First-principles data

compound & symmetry & functional & result \\
\hline
C11H16Cl3N3OV & P21 & DFT-HSE06 & maximum absolute local magnetic moment on V (atomic-sphere integration) 0.70 μ_B; maximum absolute local magnetic moment on O (atomic-sphere integration) 0.12 μ_B \\
Mg2VO3 & P-3m1 & DFT-HSE06 & maximum absolute local magnetic moment on V (atomic-sphere integration) 2.18 μ_B \\
C18H22CuN4O6 & P-1 & DFT-HSE06 & maximum absolute local magnetic moment on Cu (atomic-sphere integration) 0.71 μ_B \\
TlFeCl5 & P-1 & DFT-HSE06 & maximum absolute local magnetic moment on Fe (atomic-sphere integration) 3.92 μ_B; maximum absolute local magnetic moment on Cl (atomic-sphere integration) 0.16 μ_B \\